Within TASK, hexagonal TiMo$_{2}$TaS$_{8}$ (P$\bar{6}$m2) (+1.6% [1$\bar{1}$00] uniaxial strain) is found to have a density of states within about 0.4 eV of the Fermi level of 0.274 states/eV per atom.